DFT-r2SCAN run on H/Si0.5Ge0.5(100)-(2×1) (1 H per dimer atom) + HF (0.8 nm⁻²), recoil ejection of GeH2 from the surface, kick along the outward normal to the group GeH2 as a whole, which has 1 Ge-Si and 1 Ge-Ge bonds to the surface and whose Ge lies 1.38 Å below the highest atom, 1.22 nm² cell at 0 K finished: length of its Ge-Si bond to the surface (before the kick) = 2.39 Å, length of its Ge-Ge bond to the surface (before the kick) = 2.43 Å, mean Ge-H bond length within the group (before the kick) = 1.54 Å, total Bader charge of the group (before the kick) = -0.12 e
ωB97M-V/SMD//B3LYP-D4 run on reaction GeH2(GeH3)-GeH3 + NH2O⁻ (Ge-Ge cleavage, aqueous, Ge cluster model), 3 more waters included explicitly, 1 mol dm⁻³ etchant, proceeds directly with no adduct (remark: this method missed its lab check; no saddle was found, so a constrained structure stands in for it) finished: Gibbs energy of the first transition state relative to the separated reactants (Ge-O forms and Ge-Ge breaks, 25 °C) = 75.7 kJ/mol
DFT (LDA) run on non-polar orthorhombic (Pbcn) HfO2 with Zr on 25% of the cation sites, with the dopants filling adjacent cation planes in turn, normal to the polar phase's b axis, relaxed lattice, Hf24Zr8O64 simulation cell finished: shortest edge of the pseudocubic cell = 4.907 Å, middle edge of the pseudocubic cell = 5.146 Å, longest edge of the pseudocubic cell = 5.629 Å
DFT-r2SCAN run on TiN (Fm-3m), lithium replacing titanium (LiTi) finished: Bader charge of Li = 0.88 e, magnetic moment of Li = 0.0 μB, relaxation volume = -2.1 Å³, shortest Li-N distance = 2.15 Å
DFT-HSE06 run on Zn/Si co-substituted wurtzite AlN with cation-site fractions of 4.17% Zn and 4.17% Si, stress-free, Al44Zn2Si2N48 SQS supercell, one configuration (remark: the same calculation in r2SCAN+rVV10 missed its lab check) finished: optical permittivity perpendicular to c = 4.18, optical permittivity along c = 4.36
rev-vdW-DF2 run on reaction iPr-amd* → CH3CH(CH3)NCCH3* + CH3CH(CH3)N* on Ni/Si-terminated NiSi(111), iPr-amd: N,N'-diisopropylacetamidinate (remark: this method missed its lab check) finished: activation barrier from the adsorbed reactant = 0.50 eV
ωB97M-V//PBE0-D3(BJ) run on the gas-phase reaction Te(NiPr2)2 → Te(NHiPr)(NiPr2) + propene (remark: not checked against measurements) finished: activation enthalpy at 298 K (one step) = 267.3 kJ/mol, Gibbs energy of activation at 298 K and 1 bar (one step) = 270 kJ/mol, Gibbs energy of activation at 500 K and 1 bar (one step) = 270 kJ/mol, Gibbs energy of activation at 700 K and 1 bar (one step) = 270 kJ/mol
ωB97M-V//ωB97X-D3(BJ) run on C6H6⁺ formation by elimination of neutral W(CO)2 from gas-phase W(C6H6)(CO)2⁺ (remark: not checked against measurements) finished: dissociation energy at 0 K = 6.02 eV
LAK on r2SCAN geometries run on InGaZnO4 in the amorphous phase, O atom (bonded to 1 In, 1 Ga and 1 Zn at 1.85 to 2.07 Å), no defects, quench #4 (remark: such values missed their lab check; a learned potential made the glass) finished: quadrupole coupling C_Q of ¹⁷O = -3.75 MHz
PBE0-D3(BJ) on r2SCAN+rVV10 geometries run on Si2N2O glass, reaction Si-O + H2O → Si-OH + H-O of one molecule with one Si-O bond, one typical bond, r = 1.64 Å, θ(Si–O–Si) = 114°, nearest neighbors of attacked Si: 1 O and 3 N, of leaving O: 2 Si (remark: not checked against measurements; a learned potential made the glass; other bonds change too) finished: energy of the molecule beside the bond before it reacts (relative to the free gas and the empty glass) = -0.12 eV
RPBE//r2SCAN+rVV10 run on HCl-adsorbed a-Al2O3 (9.9 HCl/nm², initially bare surface), reaction HCl(g) → HCl(surface, split or whole), 1.11 nm² supercell (remark: not checked against measurements; a rebuilt layer, which a real surface needn't reach; one patch of a glass that a learned potential made) finished: mean reaction energy (from zero up to this coverage) = -0.63 eV, mean reaction energy (from 7.2 per nm² up to this coverage) = -0.09 eV
DFT-r2SCAN run on MgO, cobalt replacing magnesium (CoMg), most favourable atomic arrangement for each defect charge (remark: the spin is unsure; a doubtful electronic state; not checked against measurements) finished: transition level above valence band (+1/0) = 1.68 eV, pressure coefficient of the transition level's height above the valence band (+1/0) = 22 meV/GPa, pressure coefficient of the transition level's depth below the conduction band (+1/0) = 39 meV/GPa